DFT results

When monoclinic RuSc2GeSi (C2/m) is calculated with r2SCAN, the permittivity at 633 nm (ε1) is 5.5 and the permittivity at 633 nm (ε2) is 18.
We ran r2SCAN on CmClF2 (Cmcm) and found that its electron density of states mass is 12 m_e, its effective density of conduction states at 300 K is 1e+21 per cm³, its distance to the next conduction band of its spin is 0.00 eV, its distance to the conduction bottom of the other spin is 1.34 eV, its hole mass is 4.0 m_e and its hole density of states mass is 4.8 m_e.
We ran HSE06 on cubic PuAlO3 (Pm-3m) and found that its theoretical least direct gap is 2.79 eV.
We ran r2SCAN+rVV10 on orthorhombic GaBiSr2Te5 (Cmc2_1) and found that its bulk over shear modulus is 2.02, its longitudinal sound speed is 3.15 km/s, its transverse sound speed is 1.72 km/s, its mean sound speed is 1.92 km/s, its Debye temperature is 178 K and its minimum lattice thermal conductivity is 0.35 W/(m K).
We ran r2SCAN on Ho8Rh5C12 (C2/m) and found that its states at the Fermi level per eV per atom of its element (Ho 5d) is 0.21, its states at the Fermi level per eV per atom of its element (Rh 4d) is 0.24 and its states at the Fermi level per eV per atom of its element (C 2p) is 0.11.
We ran r2SCAN on orthorhombic Ru3TaSc2 (Cmmm) and found that its plasma frequency is 5.24 eV, its rms Fermi velocity is 7.85 ×10⁵ m/s, its resistivity times mean free path is 14.4 ×10⁻¹⁶ Ω m², its lowest plasma frequency is 4.65 eV, its highest plasma frequency is 5.75 eV and its resistivity times mean free path along best axis is 11.7 ×10⁻¹⁶ Ω m².
When ScHf2Al9 (P4/mmm) is calculated with r2SCAN, the bulk modulus is 107 GPa.
We ran HSE06 on orthorhombic lithium superoxide (LiO2) (Pbca) and found that its theoretical band gap is 2.14 eV.
When tetragonal InPd2Pr2 (P4/mbm) is calculated with r2SCAN (remark: metallic, and in good metals electrons carry most of the heat), the bulk over shear modulus is 2.74, the longitudinal sound speed is 3.79 km/s, the transverse sound speed is 1.88 km/s, the mean sound speed is 2.11 km/s, the Debye temperature is 217 K and the minimum lattice thermal conductivity is 0.50 W/(m K).
We ran r2SCAN on orthorhombic Mo8V3Ta (Cmmm) and found that its nearest neighbours (V–Mo) is 2.60 Å, its nearest neighbours (Mo–Mo) is 2.70 Å and its nearest neighbours (Ta–Mo) is 2.74 Å.
When La2Pt3Ga (Fmmm) is calculated with r2SCAN, the absorption of a small sphere in water (400 to 700 nm) is 16 μm²/μm³ and the absorption of a small sphere in water (700 to 1350 nm) is 7.4 μm²/μm³.
We ran HSE06 on triclinic Ir2Mn2LaCa3O12 (P1) and found that its sizes of the largest moments within atomic spheres (Mn) is 3.33 μB, its sizes of the largest moments within atomic spheres (Ir) is 0.80 μB and its sizes of the largest moments within atomic spheres (O) is 0.15 μB.
When monoclinic InPd4Ni (C2/m) is calculated with r2SCAN, the volume is 15.1 Å³/atom.
We ran r2SCAN on trigonal IrYLaO6 (P-31c) and found that its volume is 14.7 Å³/atom.
We ran r2SCAN+U on monoclinic SnFeF6 (C2/m) and found that its gap slope with pressure is -11.1 meV/GPa, its theoretical gap slope with log volume is 0.43 eV, its theoretical least direct gap slope with log volume is 0.58 eV, its log moment slope with log volume is -0.01 and its hydrostatic bulk modulus is 38.9 GPa.
We ran r2SCAN on orthorhombic YCe3N4 (Cmmm) and found that its resistivity times mean free path along worst axis is 21.7 ×10⁻¹⁶ Ω m² and its spin polarisation of current is -56 %.